Computed values

[PET-OMat-S (machine-learned potential)] W5Mo2 [Fmmm]: Hill shear modulus = 134.7 GPa, modulus of elasticity (Hill average) = 348.3 GPa
[GFN1-xTB (tight binding)] In4SbP3 [P-43m]: Hill shear modulus = 15.04 GPa, modulus of elasticity (Hill average) = 41.75 GPa, c11 = 78.52 GPa, c12 = 54.09 GPa, c44 = 17.28 GPa, Voigt-Reuss-Hill Poisson ratio ν_VRH = 0.388
[SevenNet-l3i5 (machine-learned potential)] Ga3PAs2 [I-4m2]: Hill shear modulus = 33.58 GPa, modulus of elasticity (Hill average) = 86.05 GPa, c11 = 116.3 GPa, c12 = 29.94 GPa, c13 = 49.91 GPa, c33 = 97.69 GPa
[DFT-PBE] Y2ScBN4 [I4/mmm]: Hill shear modulus = 80.89 GPa, modulus of elasticity (Hill average) = 202.1 GPa, c11 = 194.0 GPa, c12 = 55.55 GPa, c13 = 97.57 GPa, c33 = 425.6 GPa
[PET-OMat-S (machine-learned potential)] Au [I4/mmm]: Hill shear modulus = 13.20 GPa, modulus of elasticity (Hill average) = 38.37 GPa, c11 = 137.7 GPa, c12 = 136.9 GPa, c13 = 139.2 GPa, c33 = 147.3 GPa; vs measured: Au (Fm-3m): shear modulus 29 GPa; Au (fcc, Fm-3m): Young's modulus 80 GPa (293 K)
[Stillinger-Weber (force field)] HgZn4S5 [R3m]: Hill shear modulus = 23.88 GPa, modulus of elasticity (Hill average) = 65.17 GPa, Voigt-Reuss-Hill Poisson ratio ν_VRH = 0.364, isotropic aggregate V_P = 4.744 km/s, transverse elastic wave velocity in the polycrystal = 2.192 km/s, Θ_D (elastic) = 267.4 K
[MACE-MPA-0 (machine-learned potential)] Cu2ZnSiO4 [P-3m1]: Hill shear modulus = 47.90 GPa, modulus of elasticity (Hill average) = 128.4 GPa, c11 = 188.6 GPa, c12 = 76.65 GPa, c13 = 109.1 GPa, c33 = 280.0 GPa
[MACE-MPA-0 (machine-learned potential)] BiIn3O6 [R3]: Hill shear modulus = 50.45 GPa, modulus of elasticity (Hill average) = 134.2 GPa, c11 = 224.8 GPa, c12 = 124.0 GPa, c13 = 90.99 GPa, c33 = 158.7 GPa
[PET-OMAD-S (machine-learned potential)] ZrSiC2 [P63mc]: Hill shear modulus = 53.49 GPa, modulus of elasticity (Hill average) = 144.2 GPa, c11 = 266.2 GPa, c12 = 82.21 GPa, c13 = 117.0 GPa, c33 = 255.5 GPa
[DFT-PBEsol] ScCu2InO4 [P-3m1]: Hill shear modulus = 41.89 GPa, modulus of elasticity (Hill average) = 114.4 GPa, c11 = 196.9 GPa, c12 = 75.48 GPa, c13 = 109.6 GPa
[PET-OMat-S (machine-learned potential)] Sn2Ge5Si5 [P3m1]: Hill shear modulus = 42.03 GPa, modulus of elasticity (Hill average) = 102.4 GPa, c11 = 121.3 GPa, c12 = 31.79 GPa, c13 = 26.83 GPa, c33 = 132.5 GPa
[PET-OMat-S (machine-learned potential)] Ga3As2Sb [P3m1]: Hill shear modulus = 32.50 GPa, modulus of elasticity (Hill average) = 80.78 GPa, c11 = 98.83 GPa, c12 = 30.98 GPa, c13 = 25.49 GPa, c33 = 110.0 GPa